Calculated properties

Formula & Space group & Case & Theory & Remark & Result \\
\hline
monoclinic IrSnTe4 & No. 12 & +1.5% strain applied along the [001] axis & r2SCAN & without LO-TO splitting & ω_max(Γ) 165 cm-1 \\
rhombohedral Cd2Hg3S2Te3 & No. 160 & - & r2SCAN & without LO-TO splitting & ω_max(Γ) 280 cm-1 \\
Ga3AlN2P2 & Cmm2 & - & r2SCAN & doubtful: differences from other cells or methods may come from unequal k-meshes, smearings or other settings; without LO-TO splitting & ω_max(Γ) 554 cm-1 \\
triclinic W2O2I7Br & No. 1 & - & LDA & doubtful: it includes the strain energy of another functional's geometry & formation energy -1.02 eV atom⁻¹ \\